Simulation summary

## Al-site P at the symmetric tilt grain boundary with (101) boundary plane and [010] tilt axis in θ-CuAl$_2$, area per solute atom of 0.92 nm²
RPBE results
remark: not checked against measurements; a lower structure of the clean boundary exists
Rice-Wang change in work of separation per solute atom, solute left in its as-cleaved position (negative if embrittling): -0.30 eV

## amorphous In-Ga-Zn oxide (In:Ga:Zn = 2:1:1), In atom (neighbours O at 2.10, 2.13, 2.17, 2.17 and 2.19 Å; nearest metal In at 3.16 Å; 2.13 Å from the defect) at an O vacancy (charge +1; the missing O was bonded to 3 In; nearest metals In at 1.8 Å, In at 2.1 Å, In at 2.3 Å, In at 3.1 Å and Ga at 3.3 Å)
DFT (r2SCAN) results
remark: not checked against measurements; a learned potential made the glass; it may ionize in a larger cell; this method's Ga and In couplings were 30 to 70% too small in two measured radicals; the isotropic part lacks core polarization; this form is never the stable one in HSE06
a$_{iso}$(¹¹⁵In): 658 MHz
A$_{min}$(¹¹⁵In) (hyperfine principal value of smallest magnitude): 633 MHz
second-strongest principal hyperfine coupling to the indium-115 nucleus: 635 MHz
largest-magnitude eigenvalue of the In-115 hyperfine matrix: 706 MHz

## silicon (Si), Hf$_{\mathrm{i}}$ defect, charge +1, spin 3/2, about Td symmetry, nucleus: Si with 4 Si at 2.35 to 2.36 Å, 6.1 Å from the atom with the most spin, mean of 24 alike
DD-PBE0 on HSE06 geometries results
Voronoi spin population of the atom: 0.012 electrons

## the reaction CH3C(C)CH* → CH3CC* + CH* on Al-terminated Al3Ti(110)
r²SCAN+rVV10//rev-vdW-DF2 results
remark: not checked against measurements
surface reaction energy ΔE, each adsorbate in its own cell: 0.64 eV